Computed values

bare copper(111), reaction [C4H9O3P]H* + RuCp2 → [C4H9O3P]Ru(C5H5)* + CpH (RuCp2 = bis(cyclopentadienyl)ruthenium) at a full inhibitor layer of butylphosphonic acid (bound by BuPO3H2 → PC4H10O3* + ½ H2; 5.4 per nm²), less one molecule per cell,, 1.48 nm² cell, gas at 10 Pa / transition-state theory on optB88-vdW//r²SCAN+rVV10 (remark: not checked against measurements; the reference layer relaxed to a lower form; with estimated vibrations) / Ea for desorption of the gaseous product (Arrhenius, 250 °C) 1.51 eV / log10 k_des (k_des in s⁻¹) for the gaseous product at 250 °C 1.9
intermediate of the gas-phase silylation Rh(C2H4)2(acac) + SiH4 → Rh(C2H4)2(SiH3) + Hacac, singlet, whose only reacting bonds are the old Rh-O and the new Rh-Si; Hacac: acetylacetone (enol), acac: acetylacetonate / ωB97X-D3(BJ) / Rh–O distance (bond broken in the reaction) 2.05 Å / MBO(Rh–O) for the bond broken during the reaction 0.76 / H–Si distance (bond broken in the reaction) 2.45 Å / MBO(H–Si) for the bond broken during the reaction 0.09 / rhodium–silicon distance for the bond that the reaction forms 2.31 Å / Mayer bond order of the Rh–Si bond formed in the reaction 0.95
atomic Cl on bare alpha-MoO3(010), coverage 0.77 per nm² / r²SCAN+rVV10 (remark: not checked against measurements) / adsorption energy (negative if bound) -0.22 eV / adsorption energy E_ads, with ½ E(Cl2) as the adsorbate reference 1.09 eV
SiOCH-like methylated a-SiO2 (2.8 Si-CH3/nm², 1.4 OH/nm²) after MoO2Br2 has reacted with surface O-H to give surface O-MoO2Br and release HBr, reaction MoO2Br* + H2 → MoHO2* + HBr, 1.45 nm² cell, gas at 10 Pa / transition-state theory on optB88-vdW//r²SCAN+rVV10 (remark: not checked against measurements; one patch of a glass that a learned potential made; the slab may have a lower form) / Arrhenius activation energy for reaction from the adsorbed state (250 °C) 1.50 eV / log10 of the first-order rate constant for reaction of the adsorbed species, in s⁻¹, at 250 °C -4.6 / log10 of the reverse rate constant in s⁻¹ at 250 °C 9.2 / Ea for desorption of the gaseous product (Arrhenius, 250 °C) 0.33 eV / log10 k_des (k_des in s⁻¹) for the gaseous product at 250 °C 11.3 / log10 of the reaction probability at 250 °C -17.0
an extra Ru atom in amorphous Ta3N5, Fermi level at mid-gap / r2SCAN (remark: not checked against measurements; a learned potential made the glass) / lowest-energy charge state 2 e
(-111)-oriented monoclinic HfO2 after surface hydroxylation (2.3 × 10¹⁴ terminal and 2.3 × 10¹⁴ bridging OH groups/cm²), Hf atom (in C6H18HfN3; bonded to 3 N, and to 2 O of the surface) of reacted Hf(NMe2)4 (split into C6H18HfN3 (on Hf and O) and C2H7N (with H from the slab, with no bond to the surface)), coverage 0.76 per nm² / r²SCAN ΔSCF on r²SCAN+rVV10 geometries (remark: not checked against measurements; other products may be lower; less sure for a transition metal in a compound) / XPS chemical shift of Hf 4f7/2 with respect to Hf bonded to 4 N in TDMAHf vapor 0.39 eV / initial-state part of the Hf 4f7/2 shift (relative to Hf bonded to 4 N in gaseous Hf(NMe2)4) 1.31 eV / final-state (screening) part of the Hf 4f7/2 shift (relative to Hf bonded to 4 N in gaseous Hf(NMe2)4) -0.92 eV
Ca and Si co-doped wurtzite AlN (12.5% and 12.5% of cation sites, respectively), stress-free, one quasi-random Al36Ca6Si6N48 cell / r2SCAN (remark: the same calculation in r2SCAN+rVV10 missed its lab check) / kt² 6.2 %
the gas-phase dissociation MoOCl2⁺ → MoCl2⁺ + O / ωB97M-V//ωB97X-D3(BJ) (remark: not checked against measurements) / E_diss at 0 K 5.87 eV
amorphous-phase Si3N4, reaction Si-N + H2 → Si-H + H-N of one molecule with one Si-N bond, at one 1.74 Å bond picked as typical, with the attacked Si bonded to 4 N, and the leaving N to 3 Si at angles of 93° and 145° to the bond, in the product / r²SCAN+rVV10 (remark: a learned potential made the glass; the attacked bond doesn't fully break) / leaving-group distance d(Si–N_lg) at the attacked Si 1.87 Å / d(Si–H) between the attacked atom and the attacking atom from the molecule 1.52 Å / distance between the attacking H of the molecule and the transferred H 2.59 Å / distance of the transferred hydrogen atom from the leaving nitrogen atom 1.04 Å
the reaction CH2CHCH2* → CH2CCH2* + H* on Ni-terminated δ-Ni2Si(100) (axes b < a < c) / harmonic transition-state theory on r²SCAN+rVV10//rev-vdW-DF2 (remark: the same calculation in rev-vdW-DF2 missed its lab check on barriers) / log10 of the forward rate constant in s⁻¹ at 200 °C 2.0 / log10 of the forward rate constant in s⁻¹ at 300 °C 3.9 / log10 of the forward rate constant in s⁻¹ at 400 °C 5.2 / lg(k_rev/s⁻¹) at 300 °C, site-normalised, unit coverages 8.9
tetragonal (P42/nmc) HfO2 with Sn on 12.5% of the cation sites, stress-free, one quasi-random Hf28Sn4O64 cell / r2SCAN (remark: the same calculation in r2SCAN+rVV10 missed its lab check; the tetragonal cell is distorted, and is tetragonal only on average) / energy relative to the polar orthorhombic Pca2_1 phase 58.3 meV per formula unit
Si(100)-(2×1), with one Cl on each dimer atom, reaction HfCl4 → HfCl3* + Cl* (opening one of the surface's Si-Si bonds), 1.18 nm² cell / HSE06-D3(BJ)//r²SCAN+rVV10 (remark: r2SCAN+rVV10 missed its lab check on barriers; a higher saddle may lie on the way; a lower path may exist; the saddle covers only part of the step) / activation energy from the adsorbed state 2.26 eV / transition-state energy relative to the separated reactants 1.82 eV
reactant complex of the gas-phase abstraction Ru(dmpd)2 + OH → Ru(CH3C(CH2)CHC(CH2)CH2)(dmpd) + H2O, doublet; dmpd: 2,4-dimethylpentadienyl / ωB97X-D3(BJ) / S − ΣS(free reactants) at 298 K, 1 bar -126.4 J/(mol K) / additional inter-reactant Ru–O bond distance 1.96 Å / Ru–O Mayer BO (additional inter-reactant bond) 0.93 / Σq_Hirshfeld (atoms of reactant 1) 0.26 e / sum of atomic spin populations over the first reactant 0.80
free-standing ZrO2 slab (parent phase: monoclinic P21/c, orientation: (010), cation layers: 6), bare / one-shot HSE06 on r²SCAN+rVV10 orbitals and geometries (remark: this method missed its lab check; the k-mesh can miss a band edge) / depth of the bulk valence band maximum below the average of the two surface vacuum levels 8.81 eV
protonolysis reaction SiCl(CH3)3(g) + N2H4(g) → Si(CH3)3(NHNH2)(g) + HCl(g) / r²SCAN-D4//ωB97X-D3(BJ) (remark: the same calculation in ωB97M-V missed its lab check on activation energies) / activation enthalpy at 298 K relative to the separated reactants on the singlet surface 63.4 kJ/mol
the gas-phase dissociative ionization e⁻ + Ni(CO)3(PMe3) → Ni(CO)2(PMe3) + CO⁺ + 2 e⁻ / B2GP-PLYP-D3(BJ)//ωB97X-D3(BJ) (remark: not checked against measurements) / 0 K thermochemical threshold energy 15.85 eV
reaction Rh(acac)(CO)2(g) + 3 N2O(g) → Rh(s) + 7 CO(g) + 7/2 H2(g) + 3 N2(g), acac: acetylacetonate / RPBE//rev-vdW-DF2 (remark: this method missed its lab check, putting depositions too far uphill) / E_elec(products) − E_elec(reactants) 0.36 eV / free energy of reaction, ΔGr, at 200 °C and a partial pressure of 1 bar for each gas -7.41 eV / free energy of reaction, ΔGr, at 300 °C and a partial pressure of 1 bar for each gas -8.77 eV / free energy of reaction, ΔGr, at 400 °C and a partial pressure of 1 bar for each gas -10.13 eV
amorphous HfO2 on amorphous InGa3Zn2O8, O atom (bonded to 3 Hf at 2.10 to 2.12 Å; 1.7 Å into the amorphous HfO2 from the interface) in a stack / PBEsol ΔSCF on HSE06 geometries (remark: atoms' shifts narrowly missed their lab check; one small model of the interface; includes this model's interface dipole) / ΔBE(O 1s) vs. the amorphous InGa3Zn2O8 interior mean -0.41 eV / initial-state shift ΔEB of the O 1s level relative to its mean in the interior of the amorphous InGa3Zn2O8 -0.45 eV / O 1s binding-energy shift due to final-state effects (reference: average line inside the amorphous InGa3Zn2O8 film) 0.04 eV
protonolysis reaction NbBr5(g) + HCl(g) → NbBr4Cl(g) + HBr(g) / PW6B95-D3(BJ)//ωB97X-D3(BJ) (remark: the same calculation in ωB97M-V missed its lab check on activation energies) / activation enthalpy at 298 K relative to the separated reactants on the singlet surface 15.5 kJ/mol
fluorinated α-Al2O3(0001), with 5.1 terminal F and 5.1 bridging F per nm², etch step *AlF2 + HF(g) → *AlF2-F + H (on 1 O) (HF splitting its H-F bond), 1.37 nm² cell / HSE06-D3(BJ)//r²SCAN+rVV10 (remark: not checked against measurements; a higher saddle may lie on the way; other bonds change too; the product isn't quite the equation's) / Ea,rev 0.27 eV
reaction AlH2(CH3CH(CH3)O)* → AlH2* + CH3CH(CH3)O* on Al-terminated γ-TiAl(110) / harmonic transition-state theory on rev-vdW-DF2 (remark: this method missed its lab check on barriers) / log10 of the forward rate constant in s⁻¹ at 200 °C 7.3 / log10 of the forward rate constant in s⁻¹ at 300 °C 8.2 / log10 of the forward rate constant in s⁻¹ at 400 °C 8.9 / lg(k_rev/s⁻¹) at 300 °C, site-normalised, unit coverages 10.5 / log10 of the reactive sticking coefficient at 300 °C 0.0
H-transfer step from adsorbed (CH3)2NNH2 to the W(110) surface, (CH3)2NNH2* → CH3N(CH2)NH2* + H* / rev-vdW-DF2 / carbon-hydrogen distance in the activated complex (bond being broken) 1.41 Å / magnitude of the imaginary frequency at the transition state in the rigid-slab approximation 1081 cm^-1 / q_Bader(ads) at the TS -0.26 e / zero-point vibrational energy correction to the forward reaction barrier -0.16 eV
H-elimination step cyclo[C(CH2CH3)(SiH)CHCHCHCH]* → cyclo[C(CH2CH3)(Si)CHCHCHCH]* + H* on a NiSi(111) slab with Ni/Si termination / rev-vdW-DF2 / silicon-hydrogen distance in the activated complex (bond being broken) 1.99 Å / magnitude of the imaginary frequency at the transition state in the rigid-slab approximation 651 cm^-1 / q_Bader(ads) at the TS -1.30 e / zero-point vibrational energy correction to the forward reaction barrier -0.11 eV
amorphous multicomponent oxide with In, Ga and Zn cations in a mole ratio of 5:1:6, Zn atom (bonded to 4 O; to 5 O without the defect; 3.43 Å from the defect) at interstitial H (charge -1; as a hydroxyl; nearest metals In at 2.2 Å, Zn at 2.4 Å, Zn at 2.5 Å, In at 2.5 Å and In at 2.9 Å) / r2SCAN (remark: such values missed their lab check; a learned potential made the glass; metals trap two of the electrons, and in HSE06 such forms are almost never as stable as charge +1; includes a lasting rearrangement of the glass) / ⁶⁷Zn quadrupolar coupling constant C_Q -16.7 MHz / electric field gradient asymmetry parameter 0.58
ordered inverse spinel Zn2SnO4 (space group P4122, No. 91), Cl_O center, on the 8d site with 3 Zn + 1 Sn neighbours at a mean 2.04 Å, in the growth that favours it most, with chemical potentials relative to the elements of -1.83 eV for Cl and -2.81 eV for O / r²SCAN with HSE06 band edges + a hydrogenic model with r²SCAN's band mass (remark: not converged with the cell's size; not checked against measurements) / energy of formation for net charge 0 with the electron chemical potential at the VBM 1.60 eV
H3PO4-induced splitting of the Si–N bond in a water-solvated silicon nitride cluster (Si(NH2)2(OH)-NHSiH3), 3 further explicit waters, etchant at 1 mol/L, an alternative to the lowest path found, associative path / ωB97M-V/C-PCM//B3LYP-D4 (remark: this method missed its lab check; ωB97M-V's Si-N barriers are far below those from measured etch rates) / Gibbs free energy barrier at 25 °C (largest rise from the reactants or any preceding minimum) 77.3 kJ/mol
transition state (TS) for gas-phase formation of Hf(OSi(NH2)3)I3 and HI from HfI4 and Si(OH)(NH2)3, singlet path; second reactant: a molecular model of a silanol on nitride; surface modeled: silicon nitride / ωB97X-D3(BJ) (remark: another of the model's groups binds in the highest saddle, which may lie too low) / d(H–I) of the forming bond 1.70 Å / Mayer bond order of the incipient H···I bond 0.77
SiCl2OH(ads) → SiClOH(ads) + Cl(ads) on hexagonal MoSi2(10-11) (Si termination) / harmonic transition-state theory on r²SCAN+rVV10//rev-vdW-DF2 (remark: the same calculation in rev-vdW-DF2 missed its lab check on barriers) / log10 of the forward rate constant in s⁻¹ at 200 °C 7.8 / log10 of the forward rate constant in s⁻¹ at 300 °C 8.7 / log10 of the forward rate constant in s⁻¹ at 400 °C 9.4 / lg(k_rev/s⁻¹) at 300 °C, site-normalised, unit coverages 5.1
gaseous NbOBr, name: bromooxoniobium / ωB97M-V//ωB97X-D3(BJ) / cation energy change on optimisation from the neutral molecule's geometry -0.15 eV / energy change on structural relaxation of the anion after vertical electron attachment -0.18 eV
V_O near the orthorhombic Hf0.5Zr0.5O2(100)/amorphous SiO2 interface, 0.3 Å into the orthorhombic Hf0.5Zr0.5O2 from interface 2, at a site bonded to 1 Hf + 1 Si + 1 Zr / TASK (remark: one site in one model; the defect moves or rebonds away from this site; the same calculation in HSE06 missed its lab check) / defect charge transition energy (+2/0) above the valence band edge of orthorhombic Hf0.5Zr0.5O2 3.43 eV
w-Al0.67Sc0.33N with 18.8% Si and 6.25% compensating vacancies on the cation sublattice, stress-free, one quasi-random Al20Sc16Si9N48 cell, single domain / r²SCAN+rVV10 (remark: not checked against measurements) / piezoelectric tensor component e33 2.58 C/m² / piezoelectric tensor component e31 -0.67 C/m² / piezoelectric tensor component e15 -0.19 C/m² / effective piezoelectric stress coefficient e31,f of a clamped film -2.24 C/m²
Tl atom inserted into amorphous InGaZnO4, charge +1, Fermi level at mid-gap, mean over cells' lowest sites / PBEsol on r²SCAN geometries (remark: not checked against measurements; a learned potential made the glass; charge or spin leaves the guest in some cells; this method may prefer other sites) / solution energy with respect to elemental bulk Tl -1.28 eV / E_sol vs. isolated Tl atom -3.66 eV